Calculated properties

compound & space group & method & result \\
\hline
Ba3CaPb2 & Ibam, No. 72 & r2SCAN meta-GGA & first-neighbor distance r(Ca–Pb) 3.31 Å; first-neighbor distance r(Ba–Pb) 3.48 Å \\
Ag3Au13 & Amm2 & r2SCAN meta-GGA & first-neighbor distance r(Ag–Au) 2.90 Å; Au–Au nearest-neighbor distance 2.90 Å \\
inverse perovskite Ba3PbO & - & r²SCAN+rVV10 & first-neighbor distance r(Ba–O) 2.73 Å; first-neighbor distance r(Ba–Pb) 3.86 Å \\
Na2CeTbSe4 & P2/m & r²SCAN+rVV10 & first-neighbor distance r(Tb–Se) 2.88 Å; first-neighbor distance r(Ce–Se) 2.96 Å; first-neighbor distance r(Na–Se) 2.99 Å \\
Ca2Au2Ga & Immm, No. 71 & r2SCAN meta-GGA & first-neighbor distance r(Au–Ga) 2.68 Å; first-neighbor distance r(Ca–Au) 3.12 Å \\
La5CoSb2 & Pbam, No. 55 & r²SCAN+rVV10 & first-neighbor distance r(La–Co) 2.49 Å; first-neighbor distance r(La–Sb) 3.33 Å \\
La2RuAu3Al4 & P-4m2 & r2SCAN meta-GGA & first-neighbor distance r(Au–Al) 2.54 Å; first-neighbor distance r(Ru–Al) 2.54 Å; first-neighbor distance r(La–Au) 3.33 Å \\
La2Cu7Al12 & P-3, No. 147 & r2SCAN meta-GGA & first-neighbor distance r(Cu–Al) 2.46 Å; first-neighbor distance r(La–Cu) 3.16 Å \\
TiTa2Mo6 & P-31m, No. 162 & r2SCAN meta-GGA & Mo–Mo nearest-neighbor distance 2.70 Å; first-neighbor distance r(Ti–Mo) 2.74 Å; first-neighbor distance r(Ta–Mo) 2.76 Å \\
Cs2RbMgF6 & Fm-3m, No. 225 & r2SCAN meta-GGA & first-neighbor distance r(Mg–F) 1.97 Å; first-neighbor distance r(Rb–F) 2.67 Å; first-neighbor distance r(Cs–F) 3.30 Å \\
Y6CuZn5 & Immm, No. 71 & r2SCAN meta-GGA & first-neighbor distance r(Y–Cu) 3.04 Å; first-neighbor distance r(Y–Zn) 3.06 Å \\
RbCaLaCl6 & P-31c, No. 163 & r²SCAN+rVV10 & first-neighbor distance r(Ca–Cl) 2.73 Å; first-neighbor distance r(La–Cl) 2.79 Å; first-neighbor distance r(Rb–Cl) 3.25 Å \\
La3Rh2PtIn3 & P-62m, No. 189 & r2SCAN meta-GGA & first-neighbor distance r(Pt–In) 2.82 Å; first-neighbor distance r(Rh–In) 2.93 Å; first-neighbor distance r(La–Rh) 3.11 Å \\
Ba2AuGaN & P21/m & r²SCAN+rVV10 & first-neighbor distance r(Ga–N) 1.88 Å; first-neighbor distance r(Au–Ga) 2.61 Å; first-neighbor distance r(Ba–N) 2.66 Å \\
C8H4IO3Re & P212121, No. 19 & r²SCAN+rVV10 & first-neighbor distance r(H–C) 1.08 Å; first-neighbor distance r(C–O) 1.16 Å; C–C nearest-neighbor distance 1.42 Å; first-neighbor distance r(Re–C) 1.89 Å; first-neighbor distance r(C–I) 2.08 Å \\
Rb2MnCl5 & I4mm, No. 107 & r²SCAN+U+rVV10 & first-neighbor distance r(Mn–Cl) 2.30 Å; first-neighbor distance r(Rb–Cl) 3.41 Å \\